Crystal  Symmetry  Case  Method  Remark  Result
Co4Nb3Ti  P4/mmm  -  PBEsol  -  net spin moment 0.76 μ_B/atom
PbZnAg2S4  I-42m  +2.4% (100) biaxial strain, out-of-plane dimension fixed  PBEsol  doubtful  electronic DOS in a window of about ±0.2 eV centered on the Fermi energy 0.320 states/eV per atom